First-principles data

PBE0-D3(BJ) predicts that the gas-phase reaction ReO3(OEt) → ReO3 + OEt has a Re-O bond distance to the departing ligand in the reactant complex of 1.835 Å, a total Wiberg-Mayer bond order to the leaving ligand of 0.85, a relaxed force constant (1/compliance constant) of the scissile bond of 484 N/m, a QTAIM charge of the leaving ligand in the reactant of -0.43 e and an electronic dissociation energy with fragments kept at their geometries in the reactant of 433 kJ mol⁻¹.

B2GP-PLYP-D3(BJ)//ωB97X-D3(BJ) predicts that the gas-phase EI fragmentation pathway SiCl₃(OH) + e⁻ → [SiCl₃]⁺ + OH + 2e⁻ (remark: not checked against measurements) has a thermochemical threshold at 0 K of 13.30 eV.

ωB97M-V//ωB97X-D3(BJ) predicts that the dissociation of HO₂ into O₂ and H in the gas phase (parent molecule: hydroperoxyl radical) (remark: not checked against measurements) has a BDE(0 K) of 2.05 eV.

LDA on r2SCAN+rVV10 geometries predicts that a free-standing (110) film of 8 cation layers cut from monoclinic (P21/c) ZrO2 (with 3 H2O taken up on each face per 39 Å² cell) (remark: not checked against measurements; sensitive to the arrangement of H) has a vacuum-level difference ΔE_vac between the two sides (absolute value) of 0.01 eV.